Ti(NMe2)4 adsorbed on bare Si0.5Ge0.5(100), with buckled dimers (p(2×2)), coverage 0.82 per nm², intact
functional: r2SCAN+rVV10
remark: partly dissociated, with a bond stretched by over 18%; one random arrangement of the alloy
shortest bond from adsorbate Ti to surface Ge: 2.96 Å
shortest bond from adsorbate N to surface Si: 1.85 Å
largest Ti-N bond length change upon adsorption: 0.363 Å
largest C-N bond length change upon adsorption: 0.040 Å
largest C-H bond length change upon adsorption: -0.010 Å